[r²SCAN] Y8PtIn3 [P63mc]: volume per atom = 28 Å³ per atom
[r²SCAN] MoCr [Imma]: volume per atom = 14 Å³ per atom
[r²SCAN] PdIn6 [P4/mmm]: volume per atom = 25 Å³ per atom
[r2SCAN+rVV10] KPb2CeSe4 [P2/m]: volume per atom = 30 Å³ per atom
[r²SCAN] Ta2O2(SO4)3 [Pna21]: volume per atom = 13 Å³ per atom
[r2SCAN+U] Bi2FeSbO8 [Cmmm]: volume per atom = 13 Å³ per atom
[r2SCAN+rVV10] LaIn2Sb [P4/mmm]: volume per atom = 27 Å³ per atom
[r²SCAN] Pt2Cu2P [Ccc2]: volume per atom = 14 Å³ per atom
[r²SCAN] SrMgHgF6 [P-31c]: volume per atom = 15 Å³ per atom
[r²SCAN] NaSrCuF6 [P312]: volume per atom = 14 Å³ per atom
[r2SCAN+rVV10] BaPt4Sb6 [C2/c]: volume per atom = 25 Å³ per atom
[r²SCAN] Ni2Rh3Cu [C2/c]: volume per atom = 13 Å³ per atom
[r²SCAN] Sr2Si2O5(OH)2·H2O [Fdd2]: volume per atom = 11 Å³ per atom
[r2SCAN+rVV10] KAu3Te2 [P-3m1]: volume per atom = 31 Å³ per atom
[r2SCAN+rVV10] VPoS2 [C2/m]: volume per atom = 23 Å³ per atom
[r2SCAN+U+rVV10] CuPd2Cl6 [C2/c]: volume per atom = 22 Å³ per atom